{"compound": "Sc5Ir4Si10", "space_group": "P4/mbm, no. 127", "method": "r2SCAN, from the Fermi surface", "mean plasma frequency [eV]": 2.83}
{"compound": "SrAgSF", "space_group": "P4/nmm, no. 129", "method": "HSE", "atomic volume [Å³/atom]": 19.0}
{"compound": "GdCuW2O8", "space_group": "P-1, no. 2", "method": "r2SCAN+U, from the elastic constants", "compressional wave speed in the polycrystal [km/s]": 4.50, "polycrystalline shear wave velocity vs [km/s]": 2.32, "Debye temperature (TD) derived from the elastic tensor [K]": 330}
{"compound": "Gd3FeO6", "space_group": "Cmc21, no. 36", "method": "HSE06, on the structure from r2SCAN+rVV10, of the electrons alone, at long wavelengths", "refractive index anisotropy (Δn)": 0.046, "index of refraction (n)": 2.020}
{"compound": "GaSiTe3 (10-10) surface", "space_group": "P-31m, no. 162", "method": "r2SCAN+rVV10", "surface energy per unit area [J m⁻²]": 0.26}
{"compound": "KGdCuO3", "space_group": "Immm", "method": "r2SCAN+U", "rigidity modulus [GPa]": 31, "Young's modulus [GPa]": 84}
{"compound": "Sb3AsS6", "space_group": "Pmc21, no. 26", "method": "r2SCAN+rVV10", "mass per unit volume [g/cm³]": 4.38, "formation energy with respect to competing phases [meV/atom]": 20, "atomization energy per atom [eV per atom]": 3.25}
{"compound": "Na2Ca2TeO6", "space_group": "C2/m", "method": "r²SCAN", "atomic volume [Å³/atom]": 14.5}
{"compound": "CdAlSbSe", "space_group": "R3m, no. 160", "method": "r²SCAN", "computed smallest direct gap [eV]": 0.90}
{"compound": "Ti2GaN", "space_group": "P63/mmc", "method": "r²SCAN", "ρ(300 K) for 8 nm × 8 nm wire (r2SCAN, SOC-corrected where applicable) [micro-ohm cm]": 33.7, "r2SCAN Drude scattering time τ of electrons at 300 K, including any SOC correction [fs]": 15.7, "electron-phonon resistivity at 77 K in the Ziman approximation [micro-ohm cm]": 2.07, "r2SCAN plasma energy including any spin-orbit correction [eV]": 3.77, "temperature coefficient of the phonon-limited resistivity at 300 K (r2SCAN, with any spin-orbit correction) [% per K]": 0.423, "r2SCAN electrical resistivity anisotropy ratio (max/min, including any SOC correction)": 1.14}
{"compound": "YAl3N4", "space_group": "Cm, no. 8", "method": "a fit to the RPA's screening (on r2SCAN's bands)", "inverse screening length μ [Å⁻¹]": 1.36}
{"compound": "Ag2GeO3 (silver metagermanate)", "space_group": "Cmc21, no. 36", "method": "HSE", "computed energy band gap [eV]": 1.50, "experiment": "Ag2GeO3 (phase not stated): band gap 1.8 eV"}
{"compound": "wolframite-type MgWO4", "space_group": "P2/c", "method": "HSE", "net spin moment [μB/atom]": 0.00}
{"compound": "CaPd5Si", "space_group": "P4/mmm, no. 123", "method": "r²SCAN", "atomic volume [Å³/atom]": 16.3}
{"compound": "V2ZnC MAX phase", "method": "r²SCAN", "net spin moment [μB/atom]": 0.00}
{"compound": "Li2Cr(CO3)(PO4)", "space_group": "P21, no. 4", "method": "r2SCAN+U", "atomic volume [Å³/atom]": 10.7}